At the GGA-PBE level, the (11-20) face of Co1 Pt1 Si4 (space group R-3m) (thickness t = 3.9 Å) shows a N(E) within ~0.2 eV of EF of 0.432 states/eV per atom. According to r²SCAN+rVV10, the (010) face of orthorhombic copper germanium selenide (space group Imm2) (thickness t = 11.9 Å) (remark: doubtful) has a N(E) within ~0.2 eV of EF of 0.125 states/eV per atom. At the GGA-PBEsol level, the (001) face of Bi2 Ca1 (space group Cmcm) (thickness t = 4.5 Å) shows a N(E) within ~0.2 eV of EF of 0.821 states/eV per atom. At the DFT-LDA level, Cr1 Mo1 Si2 (space group P21) shows a N(E) within ~0.2 eV of EF of 0.892 states/eV per atom. According to GGA-PBEsol, the (100) face of Au1 Ce1 Sb2 (space group P4/nmm) (thickness t = 4.4 Å) (remark: doubtful) has a N(E) within ~0.2 eV of EF of 1.825 states/eV per atom. At the optB86b-vdW level, a sheet of MoReS4 (space group Pm) (3 layers) shows a N(E) within ~0.2 eV of EF of 0.477 states/eV per atom. According to GGA-PBEsol, the (10-10) face of delta′-niobium nitride (space group P63/mmc) (thickness t = 5.2 Å) has a N(E) within ~0.2 eV of EF of 0.771 states/eV per atom. At the GGA-PBE level, the (001) face of gamma-TiCu (space group P4/nmm) (thickness t = 11.7 Å) shows a N(E) within ~0.2 eV of EF of 1.100 states/eV per atom.